DFT results

formula & space group & system & functional & remark & result \\
\hline
Ag8SF6 & R-3 & - & HSE06 with spin-orbit coupling where it matters, at 300 K & - & density-of-states mass of the holes in HSE06 3.39 mₑ \\
CaCdSi2As4 & I-4 & carriers: holes & HSE06 with spin-orbit coupling where it matters, at 300 K & - & density-of-states mass of the holes in HSE06 0.32 mₑ \\
Cd2Zn3InGa4As5S5 & Pm & - & HSE06 with spin-orbit coupling where it matters, at 300 K & - & density-of-states mass of the holes in HSE06 0.60 mₑ \\
Ba$_4$O$_{15}$Sn$_5$Sr & P4/mmm & - & HSE06 with spin-orbit coupling where it matters, at 300 K & - & density-of-states mass of the holes in HSE06 2.99 mₑ \\
Tl2SrTe2 & P-3m1 & - & HSE06 with spin-orbit coupling where it matters, at 300 K & - & density-of-states mass of the holes in HSE06 0.33 mₑ; density-of-states mass of the electrons in HSE06 0.63 mₑ \\
KBiSe2 & R-3m & - & HSE06 hybrid DFT & - & density-of-states mass of the holes in HSE06 10.31 mₑ; complexity factor of the holes in HSE06 19.1; hole mass in HSE06, in the lightest direction 1.01 mₑ; hole mass in HSE06, in the heaviest direction 10.74 mₑ; least vertical distance from the holes' band to the next, near its edge, in HSE06 0.44 eV; assured complexity factor of the holes in HSE06 19.1 \\
InMg$_2$SbTe$_2$ & P3m1 & carriers: holes & HSE06 with spin-orbit coupling where it matters, at 300 K & - & density-of-states mass of the holes in HSE06 0.52 mₑ \\
rock-salt HLi & - & - & HSE06 with spin-orbit coupling where it matters, at 300 K & - & density-of-states mass of the holes in HSE06 2.70 mₑ \\
NaCa2Y2AsS4 & C2/m & carriers: holes & HSE06 with spin-orbit coupling where it matters, at 300 K & - & density-of-states mass of the holes in HSE06 0.85 mₑ \\
CsK$_2$Sb & Fm$\bar{3}$m & - & HSE06 with spin-orbit coupling where it matters, at 300 K & - & density-of-states mass of the holes in HSE06 2.58 mₑ \\
Cu$_2$Ga$_2$S$_3$Se & C2 & - & HSE06 with spin-orbit coupling where it matters, at 300 K & - & density-of-states mass of the holes in HSE06 0.77 mₑ \\
3C-SiC & F-43m & - & HSE06 with spin-orbit coupling where it matters, at 300 K & - & density-of-states mass of the holes in HSE06 2.84 mₑ \\
As$_3$Ge$_2$Si & C2/m & carriers: holes & HSE06 with spin-orbit coupling where it matters, at 300 K & - & density-of-states mass of the holes in HSE06 1.79 mₑ \\
CsHgSmTe$_3$ & Cmcm & - & HSE06 with spin-orbit coupling where it matters, at 300 K & without spin-orbit coupling & density-of-states mass of the holes in HSE06 0.63 mₑ; density-of-states mass of the electrons in HSE06 0.31 mₑ \\
Cd$_3$STe$_2$ & Cc & - & HSE06 with spin-orbit coupling where it matters, at 300 K & - & density-of-states mass of the holes in HSE06 0.55 mₑ; density-of-states mass of the electrons in HSE06 0.12 mₑ \\
YSc2N3 & P-3m1 & - & HSE06 with spin-orbit coupling where it matters, at 300 K & - & density-of-states mass of the holes in HSE06 0.54 mₑ \\